DFT results

cubic Sr-Zn compound SrZn₁₃ (No. 226), -3% (001) biaxial strain by GGA-PBEsol => near-Fermi-level density of states (DOS, window half-width ≈ 0.4 eV) 0.155 states/eV per atom, energy difference ΔE with respect to the unstrained lattice 20.93 meV/atom, average in-plane stress (tensile positive) -7.103 GPa
HfZrSnSe₆ (hafnium zirconium tin selenide), ultrathin sheet, under an in-plane biaxial strain of +1.5% by DFT-LDA => CBM depth below vacuum 5.63 eV